Calculated properties

reaction [CrO2(OH)2] + C2H2O4 ⇌ [CrO2(C2O4)(H2O)2] in aqueous solution, ligand, in any protonation state: oxalate
functional: PBE0-D3(BJ)/SMD//B3LYP-D4 with 12 explicit outer waters
remark: not checked against measurements, and ωB97M-V/SMD's mean absolute error on binding constants is 2.5 log units; a species often fell apart among outer waters; a species may have a lower form
log10 of the equilibrium constant at 25 °C: -6.6